crystal	case	theory	remark	shortest Ir–Ir bond length [Å]	maximum Ir–Ir bond length [Å]	surface–adsorbate Ir–Cr bond length [Å]
bare Ir(111) slab	surface Ir atom (bonded to 9 Ir, and to Cr of the adsorbate; level with the adsorbate-free surface's top heavy atom; one of 2 alike) beside reacted Cr(CO)6 (split into C4CrO4 (on Ir) and 2 × CO (on Ir)), at a coverage of 0.98/nm²	r2SCAN+rVV10	other products may be lower	2.68	2.74	2.80